[HSE06] Ag3NSeO3 (R3c): high-frequency dielectric constant = 4.43, optical index n = 2.11, refractive index anisotropy (Δn) = 0.043, R (below E_g) = 0.127, electronic polarizability α_e = 15.2 Å³ per formula unit
[r²SCAN+U and HSE06] FeO8RuSr4 (Cmmm): high-frequency dielectric constant = 4.84, ionic dielectric constant = 18.4, optical index n = 2.20, refractive index anisotropy (Δn) = 0.117, R (below E_g) = 0.141, electronic polarizability α_e = 25.8 Å³ per formula unit
[HSE06] FMnO3Ta (P-1): high-frequency dielectric constant = 3.54, optical index n = 1.88, refractive index anisotropy (Δn) = 0.113, R (below E_g) = 0.094, electronic polarizability α_e = 8.49 Å³ per formula unit
[HSE06] Gd3MoO7 (P212121): high-frequency dielectric constant = 4.53, optical index n = 2.13, refractive index anisotropy (Δn) = 0.047, R (below E_g) = 0.130, electronic polarizability α_e = 19.1 Å³ per formula unit
[HSE06] BrEu2H3 (P-3m1): high-frequency dielectric constant = 5.02, optical index n = 2.24, refractive index anisotropy (Δn) = 0.169, R (below E_g) = 0.147, electronic polarizability α_e = 13.8 Å³ per formula unit
[r²SCAN] Ag6F8Mg (R-3): high-frequency dielectric constant = 3.59, ionic dielectric constant = 7.67, optical index n = 1.90, refractive index anisotropy (Δn) = 0.066, R (below E_g) = 0.096, electronic polarizability α_e = 22.5 Å³ per formula unit
[r²SCAN] NaYTiO4 (Pbcm) (remark: has imaginary modes): high-frequency dielectric constant = 4.02, optical index n = 2.01, refractive index anisotropy (Δn) = 0.116, R (below E_g) = 0.112, electronic polarizability α_e = 10.4 Å³ per formula unit, highest polar LO phonon frequency = 916 1/cm
[r²SCAN] CaMg3Si4O12 (C2): high-frequency dielectric constant = 2.78, ionic dielectric constant = 4.56, optical index n = 1.67, refractive index anisotropy (Δn) = 0.025, R (below E_g) = 0.063, electronic polarizability α_e = 19.3 Å³ per formula unit
[r²SCAN and HSE06] AgCrHfS4 (Imma): high-frequency dielectric constant = 7.62, ionic dielectric constant = 12.2, optical index n = 2.76, refractive index anisotropy (Δn) = 0.036, R (below E_g) = 0.219, electronic polarizability α_e = 23.4 Å³ per formula unit
[HSE06] Ag2F8InSr (P-1): high-frequency dielectric constant = 5.19, optical index n = 2.28, refractive index anisotropy (Δn) = 1.665, R (below E_g) = 0.152, electronic polarizability α_e = 23.7 Å³ per formula unit
[r²SCAN and HSE06] CuLa4O7 (C2/m): high-frequency dielectric constant = 4.50, ionic dielectric constant = 17.8, optical index n = 2.12, refractive index anisotropy (Δn) = 0.201, R (below E_g) = 0.129, electronic polarizability α_e = 23.4 Å³ per formula unit
[r²SCAN] Na2P2S6 (P2_1/m): high-frequency dielectric constant = 3.95, ionic dielectric constant = 2.55, optical index n = 1.99, refractive index anisotropy (Δn) = 0.277, R (below E_g) = 0.109, electronic polarizability α_e = 28.5 Å³ per formula unit
[r²SCAN] CdS2Zn (I-42d): high-frequency dielectric constant = 5.49, ionic dielectric constant = 3.48, optical index n = 2.34, refractive index anisotropy (Δn) = 0.020, R (below E_g) = 0.161, electronic polarizability α_e = 12.7 Å³ per formula unit
[HSE06] MnO9Sr3Ti2 (P-3m1): high-frequency dielectric constant = 5.52, optical index n = 2.35, refractive index anisotropy (Δn) = 0.001, R (below E_g) = 0.162, electronic polarizability α_e = 25.0 Å³ per formula unit
[HSE06] AlBaH5 (Pna2_1): high-frequency dielectric constant = 4.26, optical index n = 2.06, refractive index anisotropy (Δn) = 0.030, R (below E_g) = 0.121, electronic polarizability α_e = 10.2 Å³ per formula unit
[r²SCAN] CdO5Se2 (C2/c) (remark: has imaginary modes): high-frequency dielectric constant = 3.55, optical index n = 1.88, refractive index anisotropy (Δn) = 0.252, R (below E_g) = 0.094, electronic polarizability α_e = 13.3 Å³ per formula unit, highest polar LO phonon frequency = 912 1/cm
[HSE06] PRhS (Pca2_1): high-frequency dielectric constant = 13.5, optical index n = 3.67, refractive index anisotropy (Δn) = 0.031, R (below E_g) = 0.327, electronic polarizability α_e = 8.76 Å³ per formula unit
[HSE06] CdTe2Zn (P3m1): high-frequency dielectric constant = 7.09, optical index n = 2.66, refractive index anisotropy (Δn) = 0.046, R (below E_g) = 0.206, electronic polarizability α_e = 20.0 Å³ per formula unit
[r²SCAN+U and HSE06] Cl8FeLi6 (I4/mmm): high-frequency dielectric constant = 2.90, ionic dielectric constant = 7.79, optical index n = 1.70, refractive index anisotropy (Δn) = 0.003, R (below E_g) = 0.067, electronic polarizability α_e = 24.9 Å³ per formula unit
[HSE06] double perovskite BiLuO6Sr2: high-frequency dielectric constant = 4.02, optical index n = 2.00, refractive index anisotropy (Δn) = 0.009, R (below E_g) = 0.112, electronic polarizability α_e = 17.4 Å³ per formula unit
[r²SCAN and r²SCAN+rVV10] Na2AgSb (Cmcm): high-frequency dielectric constant = 10.4, ionic dielectric constant = 5.46, optical index n = 3.22, refractive index anisotropy (Δn) = 0.893, R (below E_g) = 0.277, electronic polarizability α_e = 18.6 Å³ per formula unit
[r²SCAN] BaSr2O3 (Immm): high-frequency dielectric constant = 3.66, ionic dielectric constant = 24.7, optical index n = 1.91, refractive index anisotropy (Δn) = 0.008, R (below E_g) = 0.098, electronic polarizability α_e = 12.5 Å³ per formula unit
[r²SCAN] Cd2HgO3 (R-3m): high-frequency dielectric constant = 5.72, ionic dielectric constant = 6.34, optical index n = 2.39, refractive index anisotropy (Δn) = 0.199, R (below E_g) = 0.168, electronic polarizability α_e = 13.2 Å³ per formula unit
[r²SCAN] InAlO3 (Pnma): high-frequency dielectric constant = 3.98, ionic dielectric constant = 16.3, optical index n = 2.00, refractive index anisotropy (Δn) = 0.027, R (below E_g) = 0.110, electronic polarizability α_e = 5.82 Å³ per formula unit